DFT results

## Ba3Bi2S8 (P-3m1, no. 164)
LAK results
formation energy: -1.07 eV/atom

## Co7Pd2Ni (P3m1, no. 156)
optPBE-vdW results
formation energy: 0.07 eV/atom

## SrCaAuN (Cmcm, no. 63)
PBEsol+D3(BJ) results
formation energy: -1.00 eV/atom

## BiAsS3 (Pnma, no. 62)
r²SCAN results
remark: doubtful: it includes the strain energy of another functional's geometry
formation energy: -0.25 eV/atom

## HfNi2Te3 (C2/m)
LDA results
remark: doubtful: it includes the strain energy of another functional's geometry
formation energy: -0.34 eV/atom

## CoRhPtAl4 (C2/m)
r²SCAN results
formation energy: -0.80 eV/atom

## SrCa2Cr3Ni3P6 (F222, no. 22)
PBEsol results
formation energy: -0.81 eV/atom

## In8Ga4Sb9P3 (Fmm2)
r²SCAN results
formation energy: -0.24 eV/atom

## CaIn2O4 (Cmcm)
BEEF-vdW results
remark: doubtful: it includes the strain energy of another functional's geometry
formation energy: -2.02 eV/atom

## ordered MgIn0.75Ga0.25 (P4/mmm, no. 123)
r2SCAN+rVV10 results
formation energy: -0.13 eV/atom

## SrCa3Zr4O12 (P-42m, no. 111)
PBEsol results
formation energy: -3.34 eV/atom

## CoNiCu3Al5 (P4mm, no. 99)
PET-OMat-S (machine-learned potential) results
formation energy: -0.38 eV/atom

## SmRh2Ge2 (I4/mmm, no. 139)
PET-OMat-S (machine-learned potential) results
formation energy: -0.89 eV/atom

## CaAsP2 (P-1, no. 2)
rVV10 results
remark: doubtful: it includes the strain energy of another functional's geometry
formation energy: -0.57 eV/atom

## Cu3AuLi16 (I4/m, no. 87)
PBEsol results
formation energy: -0.04 eV/atom

## ScInCrWO8 (P3m1, no. 156)
PBEsol results
formation energy: -2.19 eV/atom